Computed values

tetragonal TiTcGa in I4mm | r²SCAN | Ti–Tc nearest-neighbor distance: 2.64 Å | Tc–Ga nearest-neighbor distance: 2.69 Å
cubic PrOs4As12 in Im-3 | r²SCAN | bulk modulus K: 145 GPa
CaLaNi2Pt6B2 in Cmmm | r²SCAN | magnitude of the La quadrupole coupling constant: 70.1 MHz | highest La NQR frequency: 15.0 MHz | electric field gradient (EFG) V_zz at nickel nuclei: -2.42 ×10²¹ V/m² | (V_xx − V_yy)/V_zz at the Ni site: 0.58 | magnitude of the Ni quadrupole coupling constant: 9.48 MHz | highest Ni NQR frequency: 5.00 MHz
hexagonal Zr5BSb3 in P63/mcm | r²SCAN | number of 5p electrons per antimony atom in filled states: 3.5 | antimony 5p band centre (filled states only, Fermi level at zero): -3.98 eV
hexagonal Pb3Cd3(BO3)4 in P63/m | r²SCAN | m*_DOS (electrons): 1.3 m_e | N_c at 300 K: 3.6e+19 cm⁻³ | energy of the next conduction band above the lowest one: 0.56 eV | m_h: 2.5 m_e | hole DOS effective mass: 9.0 m_e | hole effective density of states (Nv) at 300 K: 6.8e+20 cm⁻³
rhombohedral Cr2(PO4)3 in R-3 | HSE | calculated band gap E_g: 0.64 eV
LaFe3Al2 in P6/mmm | r²SCAN | La-5d N(E_F) per eV per La atom: 0.68 | La-4f N(E_F) per eV per La atom: 0.047 | Fe-3d N(E_F) per eV per Fe atom: 0.38 | Al-3p N(E_F) per eV per Al atom: 0.16
triclinic C4H4O2 in P-1 | r2SCAN+rVV10 | band-gap shift per unit pressure: -110 meV/GPa | calculated derivative of the band gap with respect to ln V: 1.30 eV | calculated change in the smallest direct energy gap per unit volumetric strain: 0.76 eV | bulk modulus (K): 11.8 GPa
triclinic AgAlSi3O8 in P-1 | r²SCAN | bulk modulus K: 79 GPa
CuMnNp2O8 in P-1 | r2SCAN+U | Mn–O nearest-neighbor distance: 1.88 Å | Cu–O nearest-neighbor distance: 1.90 Å | Np–O nearest-neighbor distance: 1.94 Å
orthorhombic Na4AgVCl8 in Cmmm | r2SCAN+U+rVV10 | energy above the convex hull: 8 meV/atom | theoretical density: 2.68 g/cm^3
monoclinic Cs2UCl2F4 in C2/m | r2SCAN+U | average Bader volume of Cs: 37.7 Å³ | average Bader volume of U: 18.2 Å³ | average Bader volume of Cl: 36.8 Å³ | average Bader volume of F: 18.7 Å³
monoclinic Rh4SiAs3 in Pm | r²SCAN | reflectance at 450 nm: 49 % | reflectance at 550 nm: 51 % | reflectance at 633 nm: 50 % | reflectance at 650 nm: 49 %
triclinic Cr(C3H6O)2(SCN)2 in P-1 | r2SCAN+rVV10 | elastic stiffness C44: 4.4 GPa | elastic stiffness C55: 4.1 GPa | elastic stiffness C66: 7.1 GPa | elastic stiffness C14: 2.3 GPa | elastic stiffness C15: -2.9 GPa | elastic stiffness C16: -2.6 GPa
monoclinic CuAmCl6 in C2/m | r2SCAN+rVV10 | V/N: 25.2 Å³/atom
tetragonal Pd3Pt in I4/mmm | r²SCAN | ΔE_f: -0.02 eV per atom